Calculated properties

## Cu2Pt3Co in P4/mmm, neutral vacant Co site (Va_Co), Co-rich regime
r2SCAN results
energy of formation: 1.36 eV

## Lu4HfGe3O14 in R-3m, neutral O vacancy, O-rich
r2SCAN results
energy of formation: 4.88 eV

## RbPb2BiSe4 in R3m, neutral Pb vacancy, Pb-rich
r2SCAN+rVV10 results
energy of formation: 2.63 eV

## Sn4AlCu3Ir2Hf5 in Imm2, neutral vacant Cu site (Va_Cu), Cu-rich regime
r2SCAN results
energy of formation: 1.49 eV

## Bi2Ba4O in I4mm, neutral vacant Ba site (Va_Ba), Ba-rich regime
r2SCAN+rVV10 results
energy of formation: 3.04 eV

## Ta4Ti6Hg4O25 in P2/c, neutral vacant O site (Va_O), O-rich regime
r2SCAN+U results
energy of formation: 0.76 eV

## Ir2Si3S3 in R-3, neutral vacant Ir site (Va_Ir), Ir-rich regime
r2SCAN results
energy of formation: 4.72 eV

## Th7ZrN8H8 in F-43m, neutral N vacancy, N-rich
r2SCAN results
energy of formation: 3.47 eV

## TlAg2Zn2As3O12 in I41/acd, neutral vacant Zn site (Va_Zn), Zn-rich regime
r2SCAN results
energy of formation: 4.52 eV

## V3TaTi2C4 in R-3m, neutral vacant C site (Va_C), C-rich regime
r2SCAN results
energy of formation: 2.40 eV

## Ba9Hg2Te9 in I4/mmm, neutral Te vacancy, Te-rich
r2SCAN+rVV10 results
energy of formation: 3.54 eV

## MgMo3S4 in P-1, neutral S vacancy, S-rich
r2SCAN+rVV10 results
energy of formation: 3.71 eV

## ZnPdTi6 in Pm-3, neutral vacant Zn site (Va_Zn), Zn-rich regime
r2SCAN+rVV10 results
energy of formation: 3.47 eV

## BaY2O2 in I4/mmm, neutral O vacancy, O-rich
r2SCAN+rVV10 results
energy of formation: 6.91 eV

## Sn4RhLa4 in C2/m, neutral vacant Sn site (Va_Sn), Sn-rich regime
r2SCAN results
energy of formation: 1.96 eV

## Mg2Ag2SrLi4Na3Te8 in Pm, neutral vacant Na site (Va_Na), Na-rich regime
r2SCAN results
energy of formation: 2.00 eV